DFT (PBE) gives TiSiGe2 in P-4m2 (superlattice with a 1 + 1 repeat) an electronic DOS in a window of about ±0.4 eV centered on the Fermi energy of 0.615 states/eV per atom.
DFT (LDA) gives SnGeSe4 in P-3m1 (superlattice with a 1 + 1 repeat) an electronic DOS in a window of about ±0.4 eV centered on the Fermi energy of 0.258 states/eV per atom.